Calculated properties

At the r2SCAN level, Sn2RhMgSr (space group P4/nmm, no. 129) shows an interband ε2 at 0.5 eV of 35, an interband ε2 at 0.75 eV of 29, an interband ε2 at 1 eV of 23, an interband ε2 at 1.25 eV of 19, an interband ε2 at 1.5 eV of 16 and an interband ε2 at 2 eV of 13.

At the r2SCAN level, RhNiSc2 (space group Fm-3m, no. 225) shows an interband ε2 at 0.5 eV of 73, an interband ε2 at 0.75 eV of 23, an interband ε2 at 1 eV of 12, an interband ε2 at 1.25 eV of 9.9, an interband ε2 at 1.5 eV of 9.0 and an interband ε2 at 2 eV of 7.7.